First-principles data

PBEsol predicts that a (001) film of Mn2Zn5 (about 10 Å thick ({11-23} on the underlying hexagonal axes), with Cr for the outermost Mn) has a DOS near E_F (about ±0.2 eV) of 0.552 states/eV per atom, a spin polarization near E_F of -21.61 % and a largest atomic spin magnetic moment of 3.803 Bohr magnetons.
HSE06 gives SrHfPt in P4/nmm a DOS near E_F (about ±0.2 eV) of 0.667 states/eV per atom.